Computed values

Task: estimate the PBEsol on HSE06 geometries result for a complex of a Ge substitutional and interstitial N in diamond cubic Si (space group No. 227) (charge 0, spin 1/2, about Cs symmetry, nucleus: Ge with 4 Si at 2.41 to 2.49 Å, part of the defect, 3.98 Å from the atom with the most spin) (remark: the isotropic part lacks core polarization).
Answer: isotropic component of the germanium-73 hyperfine tensor 0.31 MHz and ⁷³Ge anisotropic hf coupling A$_{aniso}$ (A∥ = A$_{iso}$ + 2A_aniso) 0.00 MHz

Q: What does DFT-r2SCAN give for an O atom (bonded to 1 In, 2 Ga and 1 Zn; to 1 In, 1 Ga and 1 Zn without the defect; 2.47 Å from the defect) at interstitial H (charge -1; as H on metal; nearest metals In at 1.8 Å, Ga at 2.1 Å, Ga at 2.6 Å, Ga at 2.8 Å and Ga at 2.8 Å) in a-InGaZnO$_4$ (cooling rate 3 K/ps) (remark: not checked against measurements; a learned potential made the glass; usually not the lowest form at this charge; includes a lasting rearrangement of the glass; without the cell's charged background, about 0.2 eV higher per unit of positive charge; with the core hole its sign may differ)?
A: The initial-state ΔBE(O 1s) vs. the O mean in the defect-free film is 0.13 eV and the initial-state ΔBE(O 1s) vs. the same atom without the defect is 0.36 eV.

Task: estimate the RPBE result for Mg on Ir's site in fcc Ir (space group Fm-3m) (remark: the same calculation in PBEsol missed its lab check).
Answer: isotropic elastic dipole (positive for lattice expansion) 2.0 eV

Q: What does HISS + transition-state theory with a kT/h prefactor give for defect-free O site near the all-amorphous interface of HfO$_2$ on In$_3$GaZn$_2$O$_8$ (2.8 Å into the amorphous In3GaZn2O8 from interface 2, total charge +1, reaction: O-H → H on another O, sought towards the channel's middle) (remark: one path at one site in one model; the products have a lower arrangement; not checked against measurements)?
A: The common logarithm of the zero-point-corrected back-reaction rate in s⁻¹ at 125 °C is 8.4 and the common logarithm of the zero-point-corrected back-reaction rate in s⁻¹ at 400 °C is 10.5.

Task: estimate the DFT-HSE06 result for a complex of O-site N and interstitial H in corundum (Al$_2$O$_3$) (in its lowest form at each charge) (remark: the supercell may bias an open shell's anisotropy; not checked against measurements).
Answer: lowest principal value of the elastic dipole tensor for q = +1, E$_F$ = E$_{VBM}$ (positive = expansive) 0.7 eV, intermediate principal double-force moment of the defect (elastic dipole, positive = expansive), charge +1, Fermi level at the top of the valence band 3.2 eV and largest principal value of the elastic dipole tensor in charge state +1 with the Fermi level at the VBM (positive for lattice expansion) 17.6 eV

Q: What does scalar-relativistic PBE0 give for the Ge–Ru pair (neutral atoms, isolated) (lowest electronic state found, head-on collision, by centre-of-mass energy) (remark: not checked against measurements)?
A: The classical turning point at 1000 eV is 0.620 Å and the classical turning point at 3000 eV is 0.4481 Å.

Q: What does r2SCAN with half a core hole give for an O atom (neighbours Ga at 1.85 Å (which has 4 O), In at 2.12 Å (4 O), In at 2.17 Å (6 O)) in amorphous In-Ga-O with In:Ga = 3:1 (defect-free, quenched sample 2, 1 eV broadening, energy scale calibrated to ZnO's measured peak) (remark: not checked against measurements; a learned potential made the glass)?
A: The O K-edge XAS peak cross-section (1st of 4 peaks) is 0.92 Mb, the absolute height of the 2nd of 4 peaks in the oxygen K-edge absorption spectrum is 1.01 Mb, the maximum cross-section of the 3rd of 4 peaks in the O K-edge absorption spectrum is 1.01 Mb and the maximum cross-section of the 4th of 4 peaks in the O K-edge absorption spectrum is 0.80 Mb.

Task: estimate the transition-state theory on rev-vdW-DF2//r2SCAN+rVV10 result for the reaction Ru(chd)(CO)3 → Ru(chd)(CO)2* + CO (Ru(chd)(CO)3 = tricarbonyl(1,3-cyclohexadiene)ruthenium) on monoclinic ZrO$_2$(-111), hydroxylated (4.5 bridging OH per nm²) (1.33 nm² cell, gas at 10 Pa) (remark: this method missed its lab check on sticking probabilities).
Answer: Arrhenius activation energy of the reaction from the adsorbed state at 250 °C 1.30 eV, log k (base 10, k in s⁻¹) for the surface reaction from the adsorbed state at 250 °C 0.3, common logarithm of the rate coefficient for the reverse process (per second) at 250 °C 8.1 and log10 of the reactive sticking coefficient at 250 °C -12.7

Q: What does HSE06 on r2SCAN geometries give for an O atom (bonded to 1 In, 1 Ga and 1 Zn; 2.99 Å from the defect) at interstitial H (charge +1; as a hydroxyl; nearest metals Ga at 2.4 Å, Ga at 2.4 Å, Ga at 2.7 Å, Ga at 2.8 Å and Ga at 3.2 Å) in amorphous 1:2:1 indium-gallium-zinc oxide (remark: such values missed their lab check; a learned potential made the glass; includes a lasting rearrangement of the glass)?
A: The oxygen-17 quadrupolar coupling C_Q is 5.88 MHz.

Q: What does PBEsol (partly with r2SCAN force constants) + T-matrix and Boltzmann transport give for interstitial Mg in zinc blende BP (charge +2, no free-carrier scattering, 1e20 defects/cm³) (remark: the same calculation in r2SCAN missed its lab check on dopants that give free carriers; from a small supercell, whose images affect the defect strongly)?
A: The mean phonon-defect scattering rate τ⁻¹ at 1.5 THz from the force-constant perturbation V$_K$ alone is 0.030 ns⁻¹, the mean phonon-defect scattering rate τ⁻¹ at 2 THz from the force-constant perturbation V$_K$ alone is 0.096 ns⁻¹, the mean phonon-defect scattering rate τ⁻¹ at 3 THz from the force-constant perturbation V$_K$ alone is 0.51 ns⁻¹, the mean phonon-defect scattering rate τ⁻¹ at 4 THz from the force-constant perturbation V$_K$ alone is 1.8 ns⁻¹, the mean phonon-defect scattering rate τ⁻¹ at 6 THz from the force-constant perturbation V$_K$ alone is 15 ns⁻¹ and the mean phonon-defect scattering rate τ⁻¹ at 8 THz from the force-constant perturbation V$_K$ alone is 77 ns⁻¹.

Q: What does r2SCAN+rVV10 give for one tin atom on an unsupported, defect-free monolayer of 1T-SnS$_2$ (remark: this method missed its lab check; may not be converged; the highest hop lies on one face, not in the crossing)?
A: The ΔE$_{TS}$ for atom permeation, referenced to the gas-phase atom is -0.46 eV and the formation energy of the pass-through transition state, referenced to bulk Sn is 2.93 eV.

Task: estimate the DFT-r2SCAN result for a Ga substitutional in cubic diamond (C) (in its lowest form at each charge).
Answer: lowest eigenvalue of the elastic dipole tensor in charge state 0 (positive for lattice expansion) 24.6 eV, intermediate eigenvalue of the elastic dipole tensor in charge state 0 (positive for lattice expansion) 33.6 eV and largest eigenvalue of the defect force-dipole tensor at charge 0 (positive when the defect expands the lattice) 33.6 eV

Task: estimate the rev-vdW-DF2 result for solid Si6Cl12 (SMILES Cl[Si]1(Cl)[Si](Cl)(Cl)[Si](Cl)(Cl)[Si](Cl)(Cl)[Si](Cl)(Cl)[Si]1(Cl)Cl) (molecular crystal, space group C2/c, 2 formula units per primitive cell) (remark: this method missed its lab check on differences between like compounds).
Answer: zero-point energy change on sublimation -2.2 kJ mol⁻¹

Q: What does LAK with a full core hole on r2SCAN geometries give for an O atom (neighbours Zn at 1.80 Å (which has 3 O), In at 2.07 Å (6 O), In at 2.14 Å (6 O)) in amorphous 4:2:3 indium-gallium-zinc oxide (defect-free, quenched sample 1, 1 eV broadening, energy scale calibrated to ZnO's measured peak) (remark: not checked against measurements; a learned potential made the glass)?
A: The O K-edge XAS peak cross-section (1st of 3 peaks) is 1.22 Mb, the absolute height of the 2nd of 3 peaks in the oxygen K-edge absorption spectrum is 0.55 Mb and the maximum cross-section of the 3rd of 3 peaks in the O K-edge absorption spectrum is 0.56 Mb.

Q: What does RPBE on r2SCAN geometries give for vacancy-assisted Ti migration in Al$_3$Sc (space group No. 221) (on Al's site, paired with a vacancy of Al) (remark: not checked against measurements)?
A: The solute–vacancy binding enthalpy at 0 K (positive when the pair is bound) is 0.05 eV.

Q: What does r2SCAN+rVV10 give for the reaction AlCl3(g) + NH2* → NH(AlCl2)* + HCl(g) (exchange with a surface group; the two bonds swap partners) at a surface Ga atom on GaN (10-10) surface, otherwise clean (a neighbouring N bears H, 1.32 nm² cell)?
A: The Al-N bond length of the newly formed bond in the product is 1.90 Å.

Task: estimate the HSE06//r2SCAN+rVV10 result for the reaction H(surface) + HCl(g) → Cl(surface) + H2(g) on Si$_{0.5}$Ge$_{0.5}$(100)-(2×1), with one H on each dimer atom, after replacing 1.6 H per nm² by Cl (1.23 nm² cell) (remark: r2SCAN+rVV10 missed its lab check on metals; one random arrangement of the alloy).
Answer: coverage-averaged reaction energy, 0 → this coverage -0.67 eV and average reaction energy from 0.8 per nm² to this coverage -0.66 eV

Task: estimate the ωB97M-V//ωB97X-D3(BJ) result for the gas-phase ion-pair formation e⁻ + Hf(SiMe3)(OMe)3 → Hf(OMe)3⁺ + SiMe3⁻ + e⁻ (remark: not checked against measurements).
Answer: 0 K thermochemical limit for the reaction 7.89 eV

Task: estimate the RPBE result for interstitial B in Co (space group No. 225) (ferromagnetic, under 1 bar each of B2H6 and H2, if no compound forms) (remark: this method missed its lab check on heats of solution; beyond the dilute limit, so only a formal value).
Answer: log10 of the equilibrium concentration of dissolved B in atoms per host atom at 100 °C 1.3, log10 of the equilibrium concentration of dissolved B in atoms per host atom at 400 °C 3.0 and log10 of the equilibrium concentration of dissolved B in atoms per host atom at 800 °C 3.9

Q: What does rev-vdW-DF2 give for CH$_2$OH* → HCHO* + H* on Mo(321)?
A: The TS O···H distance (bond cleavage) is 1.34 Å, the absolute value of the transition-state imaginary frequency, frozen slab is 1369 cm^-1, the q$_{ads}$(TS), net Bader charge is -0.76 e and the zero-point vibrational energy correction to the forward reaction barrier is -0.22 eV.

Q: What does PBEsol ΔSCF on r2SCAN+rVV10 geometries give for an N atom (bonded to 2 C and Ti; one of 2 alike) of intact adsorbed Ti(NMe2)4 on bare, unpassivated (110) NiAl (coverage 1.08 per nm²) (remark: its lab check passed, but had no case like this; the hole is probably overscreened in this small cell)?
A: The binding energy E$_b$ of the nitrogen 1s level with respect to the Fermi energy after calibration to one experimental line is 398.39 eV.

Q: What does ωB97M-V//ωB97X-D3(BJ) give for gaseous Ni(OAc) (name: (acetato)nickel) (remark: not checked against measurements)?
A: The first vertical ionization energy is 8.13 eV and the adiabatic IP is 7.94 eV.

Task: estimate the ωB97M-V//ωB97X-D3(BJ) result for MoClI⁻(g) → MoCl⁻(g) + I(g) (remark: not checked against measurements; a ground state's spin is unsure).
Answer: fragmentation energy at 0 K 4.08 eV

Q: What does r2SCAN + SOC give for ThCr2Si2-type SrPd$_2$Sb$_2$ (r2SCAN structure)?
A: The ρ₀λ product along a (constant mean free path approximation) is 18.4 ×10⁻¹⁶ Ω m², the ρ₀λ product along c (constant mean free path approximation) is 12.1 ×10⁻¹⁶ Ω m² and the constant-mean-free-path ρλ (harmonic mean over the three principal axes) is 15.7 ×10⁻¹⁶ Ω m².

Q: What does ωB97M-V/SMD//B3LYP-D4 with no outer waters give for [Cr(C$_2$O$_4$)(H$_2$O)$_4$]+ in water (octahedral, quartet, ligand bound by 2 carboxyl O; ligand, in any protonation state: oxalate)?
A: The HOMO energy level (E$_{HOMO}$) is -10.155 eV, the energy of the lowest unoccupied molecular orbital (which may be diffuse) is 0.090 eV, the continuum solvation energy is -563.8 kJ mol⁻¹ and the dipole moment relative to the centre of mass is 29.07 D.

Q: What does B2GP-PLYP-D3(BJ)//ωB97X-D3(BJ) give for the gas-phase dissociative electron attachment e⁻ + CuCl(C2H4) → CuCl⁻ + C2H4 (remark: not checked against measurements)?
A: The 0 K thermochemical limit for the reaction is 0.44 eV.

Task: estimate the LC-ωPBE-D3(BJ)/SMD//B3LYP-D4 result for the aqueous cleavage of the P-O bond of PO(OH)2-OSi(OH)3 (a cluster model of phosphosilicate glass) by H3PO4 (3 further explicit waters, etchant at 1 mol/L, direct path with no adduct) (remark: this method missed its lab check).
Answer: ΔG$_{RC}$ relative to isolated reactants (T = 25 °C) -12.4 kJ mol⁻¹, Gibbs energy of the transition state relative to the separated reactants (P-O forms, P-O breaks and H transfer, 25 °C) 146.9 kJ/mol and G(product complex) − G(separated reactants) at 25 °C 8.5 kJ mol⁻¹

Q: What does HSE06 on r2SCAN geometries give for an O atom (bonded to 2 Ga and 1 Zn; 3.20 Å from the defect) at an O vacancy holding two H (charge +2; as one H on metal and a hydroxyl; the missing O was bonded to 3 Ga; nearest metals Ga at 1.8 Å, Ga at 2.4 Å, Ga at 2.8 Å, Ga at 2.9 Å and Ga at 3.1 Å) in amorphous 1:4:1 indium-gallium-zinc oxide (remark: such values missed their lab check; a learned potential made the glass)?
A: The oxygen-17 quadrupolar coupling C_Q is 5.12 MHz.

Q: What does B2GP-PLYP-D3(BJ)//ωB97X-D3(BJ) give for the gas-phase ion-pair formation e⁻ + MoCp2H → MoCp2⁺ + H⁻ + e⁻ (remark: not checked against measurements)?
A: The 0 K thermochemical limit for the reaction is 8.11 eV.

Q: What does rev-vdW-DF2//r2SCAN+rVV10 give for the reaction [C6H4N3]H* + Hf(NMe2)4 → [C6H4N3]Hf(NMe2)3* + HNMe2 (Hf(NMe2)4 = tetrakis(dimethylamido)hafnium) at a full inhibitor layer of benzotriazole (bound by benzotriazole → C6H5N3*; 2.0 per nm²) on bare tungsten(110) (1.48 nm² cell) (remark: not checked against measurements)?
A: The apparent barrier (transition state vs. separated reactants) is -0.59 eV, the E$_a$ from the adsorbed state is 0.35 eV, the reaction energy to the adsorbed products, relative to the separated reactants is -1.36 eV and the net reaction energy with reactants and products at infinite separation is -0.78 eV.

Task: estimate the ωB97M-V//r2SCAN+rVV10 result for the reaction O-Hf(C5H5)(NMe2)2* + H2S → O-Hf(C5H5)(NMe2)(SH)* + HNMe2 (co-reactant's ligand exchange; following O-H* + HfCp(NMe2)3 → O-Hf(C5H5)(NMe2)2* + HNMe2; the grafted Hf is bonded to one O of the surface) on hydroxylated (101) surface of α-cristobalite SiO$_2$, 4.9 OH nm⁻², all single silanols (1.63 nm² cell) (remark: not checked against measurements).
Answer: E$_{ads}$ of the unreacted molecule (negative = bound) -0.41 eV, net reaction energy including product desorption, from separated reactants to separated products -0.20 eV, energy change from the separated reactants to the separated products, at the energetically preferred site found -0.40 eV, E(adsorbed products) − E(separated reactants), before desorption -0.77 eV and desorption energy E$_{des}$ (gaseous product) 0.57 eV

Q: What does vdW-DF2 give for O2 adsorbed on bare Ti(0001) (coverage 0.84 per nm², reacted: split into 2 × O (on Ti), 1 O-O bond opened) (remark: the same calculation in r2SCAN+rVV10 missed its lab check)?
A: The adsorption energy with surface reaction, referenced to the gas-phase molecule (exothermic negative) is -12.09 eV.